First-principles data

r2SCAN run on Mg3MoN4 (P-1) finished: volume = 10.3 Å³/atom
r2SCAN+U run on CuMgV2O6 (P-1) (remark: the magnetic order is undecided) finished: net moment = 0.10 μB/atom
r2SCAN+rVV10 run on monoclinic Fe7Ge (C2/m, monoclinic), (131) surface plane finished: surface energy = 2.68 J/m2
r2SCAN run on tetragonal IrIn2O6 (P42/mnm, tetragonal) finished: shear modulus = 63 GPa, Young's modulus = 169 GPa
r2SCAN+rVV10 run on orthorhombic Mn3As2 (Ibam, orthorhombic) finished: density = 5.13 g/cm³, cohesive energy = 3.71 eV/atom
r2SCAN+U run on monoclinic Mn2Li5O8 (Pm, monoclinic) finished: volume = 11.2 Å³/atom
r2SCAN run on hexagonal AlRhSr (P-62m, hexagonal) finished: net moment = 0.00 μB/atom
r2SCAN run on rhombohedral Nb3N2 (R-3c, rhombohedral) finished: energy of formation = -1.13 eV/atom